Simulation summary

At the r²SCAN level, CuHfNS [R-3m, No. 166] shows an electron effective mass of 0.88 m_e.

According to r²SCAN+U, Sr4MnTiO8 [Cmmm, No. 65] has an electron effective mass of 0.61 m_e.

At the r²SCAN level, CuBC4N4 [P-43m] shows an electron effective mass of 4.10 m_e.

According to r²SCAN+rVV10, Rb8Au2O3 [C2/m] has an electron effective mass of 0.51 m_e.

According to r²SCAN+rVV10, Cu2MoO4(SeO3) [P21/c, No. 14] has an electron effective mass of 10.00 m_e.

At the r²SCAN level, Li3ReO4 [P2/c, No. 13] shows an electron effective mass of 2.20 m_e.

At the r²SCAN level, pyrochlore-type La2Zr2O7 shows an electron effective mass of 1.50 m_e.

According to r²SCAN+rVV10, BaAgTeBr [P4/nmm, No. 129] has an electron effective mass of 0.33 m_e.

According to r²SCAN+rVV10, Cs2SnSb2S6 [P-3, No. 147] has an electron effective mass of 0.55 m_e.

According to r²SCAN+rVV10, K2Sr3Br8 [C2/m, No. 12] has an electron effective mass of 0.41 m_e.

At the r²SCAN level, TlAc(BO3)2 [C2/c, No. 15] shows an electron effective mass of 0.47 m_e.

At the r²SCAN+U level, AgNiF4 [P21/c] shows an electron effective mass of 4.10 m_e.